Computed values

monoclinic zirconium(IV) oxide, As_Zr, charge +1, atom: Zr with 7 O at 2.04 to 2.32 Å, 3.9 Å from the defect
functional: r²SCAN ΔSCF
remark: such values missed their lab check, which had only other elements
core-level Zr 3d binding-energy shift (relative to the perfect crystal): 0.44 eV
initial-state part of the Zr 3d shift (relative to the perfect crystal): 0.47 eV
final-state (screening) part of the Zr 3d shift (relative to the perfect crystal): -0.03 eV

oxygen interstitial (O_i) in a-In-Ga-Zn-O with In:Ga:Zn = 5:1:6, at a site where it rests at charge 0 as a peroxide ion, with O bonded to Zn at 1.97 Å, Zn at 1.99 Å, and O bonded to In at 2.15 Å, In at 2.24 Å
functional: HISS
remark: a learned potential made the glass; not checked against measurements, and a related check on crystals missed; a single hole may be bound too weakly; one site in one model
transition level below conduction band (0/-1): 0.18 eV
transition level below conduction band (-1/-2): 1.40 eV
transition level above valence band (0/-1): 2.92 eV
transition level above valence band (-1/-2): 1.70 eV

SiI2 on Ni-terminated δ-Ni2Si(100), axes b < a < c
functional: optB88-vdW//rev-vdW-DF2
remark: the same calculation in rev-vdW-DF2 missed its lab check on binding energies; a bond is so stretched that an adsorbate may be little more than its pieces
harmonic free energy of adsorption at 10 Pa (200 °C): -2.14 eV
harmonic free energy of adsorption at 10 Pa (300 °C): -1.87 eV
harmonic free energy of adsorption at 10 Pa (400 °C): -1.61 eV

gas-phase reaction cyclo[CH(CH2CH3)CH2CH2CH2CH2CH2] → cyclo[CH(CH2)CH2CH2CH2CH2CH2] + CH3
functional: r²SCAN-D4//PBE0-D3(BJ)
remark: not checked against measurements
reaction enthalpy at 298 K: 335.2 kJ/mol

gas-phase reaction SnH3(NiPr2) → SnH3 + NiPr2
functional: CCSD(T)//PBE0-D3(BJ)
remark: not checked against measurements
bond dissociation enthalpy at 298 K: 251.0 kJ/mol

gas-phase reaction SiI3OC(CH3)(CHC(CH3)(O)) → CH3C(O)CHCCH2 + SiI3OH
functional: ωB97M-V//PBE0-D3(BJ)
remark: this method missed its lab check on main-group barriers
activation enthalpy at 298 K (one step): 306.5 kJ/mol

rutile-structured TiO2 with Ti-site co-substitution of 1 Al and 1 Ta per 8-f.u. supercell, (001) epilayer, +2% biaxial strain, most stable atomic arrangement identified, sp. gr. Cm
functional: DFT (LDA)
remark: not checked against measurements
strain energy relative to the stress-free cell: 28.1 meV per formula unit
mean in-plane stress (positive if tensile): 7.0 GPa

Ru(dmbd)(CO)2 adsorbed on Ru(10-15), dmbd: 2,3-dimethylbutadiene
functional: rev-vdW-DF2
remark: a bond is so stretched that an adsorbate may be little more than its pieces
shortest bond from adsorbate Ru to surface Ru: 2.55 Å
shortest bond from adsorbate C to surface Ru: 2.10 Å
longest C-C bond length within the adsorbate: 1.52 Å
longest Ru-C bond length within the adsorbate: 1.96 Å
C-O bond length within the adsorbate: 1.22 Å

amorphous InGaZnO4 of low density (5.24 g/cm³), H atom (neighbours Zn at 1.75 Å (which has 2 O), In at 1.78 Å (4 O); nearest O at 2.52 and 2.56 Å) at an O vacancy holding one H (charge -1; as H on metal; the missing O was bonded to 1 Ga and 2 Zn; nearest metals Zn at 1.3 Å, Zn at 1.6 Å, Ga at 1.7 Å, In at 3.1 Å and Zn at 3.5 Å)
functional: DFT-r2SCAN
remark: such values missed their lab check, which had only other elements; a learned potential made the glass; metals trap two of the electrons, and in HSE06 such forms are almost never as stable as charge +1
quadrupole coupling C_Q of ²H: 0.061 MHz
field-gradient asymmetry η: 0.39

monoclinic HfO2(001)/amorphous SiO2 stack, Hf atom (bonded to 6 O at 1.90 to 2.64 Å; 2.5 Å from the defect's centre; 0.8 Å into the monoclinic HfO2 from the interface) at an O vacancy (charge +1; spin moment 1 μB; 2.6 Å into the monoclinic HfO2 from the interface) in a stack
functional: PBEsol ΔSCF on HSE06 geometries
remark: atoms' shifts narrowly missed their lab check; one small model of the interface; includes a move of the unpaired electrons, which photoemission may not show; the frozen core made Hf's shifts 21% too large in test molecules
final-state (screening) part of the Hf 4f shift (relative to the same atom without the defect): -0.22 eV

the aqueous equilibrium [Ge(OH)5]⁻ + HF ⇌ [GeF(OH)4]⁻ + H2O
functional: r²SCAN-D4/SMD//B3LYP-D4 with no outer waters
remark: not checked against measurements, and ωB97M-V/SMD's mean absolute error on binding constants is 8.1 log units
log10 of the equilibrium constant at 25 °C: 10.5

rock-salt MgO with 6 Be for Mg in 16 formula units, one quasi-random cell, stress-free
functional: HSE06 on r²SCAN+rVV10 geometries
remark: not checked against measurements; the rock-salt cell is probably only metastable; the rock-salt cell is far from its ideal form
energy relative to 0.625 rock-salt MgO + 0.375 wurtzite BeO: 390.9 meV per formula unit

gas-phase dissociative electron attachment e⁻ + ScH(NHMe)2 → ScH(NHMe)⁻ + NHMe
functional: B2GP-PLYP-D3(BJ)//ωB97X-D3(BJ)
remark: not checked against measurements
thermochemical threshold energy at 0 K: 3.50 eV

amorphous In-Zn-O with In:Zn = 1:2, O atom (bonded to 1 In and 3 Zn; 3.67 Å from the defect) at an O vacancy (charge +2; the missing O was bonded to 3 In and 2 Zn; nearest metals Zn at 2.2 Å, In at 2.4 Å, In at 2.4 Å, Zn at 2.4 Å and In at 2.6 Å)
functional: DFT-r2SCAN
remark: not checked against measurements; a learned potential made the glass; without the cell's charged background, about 0.2 eV higher per unit of positive charge; with the core hole its sign may differ
initial-state O 1s binding-energy shift (relative to its element's mean in the defect-free film): -0.04 eV
initial-state O 1s binding-energy shift (relative to the same atom without the defect): 0.12 eV

tBuOH adsorbed on α-quartz SiO2(0001) with 9.7 geminal silanols per nm², molecularly adsorbed at 0.70 per nm²
functional: r²SCAN+rVV10
shortest hydrogen bond (O-H···O, from the surface's H to the acceptor): 1.52 Å
largest change in O-H bond length on adsorption: 0.017 Å
largest change in C-O bond length on adsorption: 0.016 Å

HCl-covered MgO(100) (11.4 HCl/nm², initially bare), removal of one surface atom as MgCl2(g), surface unit cell of 1.41 nm²
functional: RPBE//r²SCAN+rVV10
remark: not checked against measurements; a rebuilt layer, which a real surface needn't reach; an upper bound
removal energy (at the easiest site found, with any ligands taken from the surface): 1.88 eV